At the r2SCAN level, VRhPdZn (P4mm) shows a nearest-neighbour V–Rh distance of 2.56 angstrom, a nearest-neighbour Rh–Zn distance of 2.64 angstrom and a nearest-neighbour Pd–Zn distance of 2.66 angstrom.